Calculated properties

tetragonal ZnNi$_4$Co$_3$ (I4/mmm) / DFT (r2SCAN) / average volume per atom: 10.9 A^3/atom
rhombohedral SnMgScLi$_2$Sb (R3m) / hybrid DFT (HSE06) / calculated lowest direct bandgap: 1.37 eV / bandgap calculated with spin–orbit coupling (SOC): 1.26 eV / mass per unit volume: 3.61 g/cm³ / decomposition energy ΔE$_d$ (compound minus competing phases): 108 meV/atom
orthorhombic Be$_2$PtMg (Cmcm) / DFT-PBEsol / average volume per atom: 13.8 A^3/atom
monoclinic ZrSc$_5$N$_6$ (C2/m) / DFT (r2SCAN) / mass per unit volume: 4.83 g/cm³ / decomposition energy ΔE$_d$ (compound minus competing phases): -1 meV/atom / energy of cohesion: 6.73 eV atom⁻¹ / DOS(E$_F$): 0.13 per eV per atom
orthorhombic MgNaRbCl$_4$ (Pmc2$_1$) / DD-r²SCANH with spin-orbit coupling / smallest vertical gap relative to the band gap E$_g$, both from DD-r2SCANH: 0.00 eV
monoclinic LaTl$_3$S$_3$ (P2$_1$/m) / DFT (r2SCAN) / high-frequency dielectric constant ε$_∞$ (r2SCAN): 6.90
hexagonal SrNaP (P-62m) / r²SCAN+rVV10 / net magnetic moment μ: 0.00 μB/atom
orthorhombic Nb$_2$CaSrO$_6$ (Pmn2$_1$) / DFT (r2SCAN) / calculated band gap E$_g$: 0.00 eV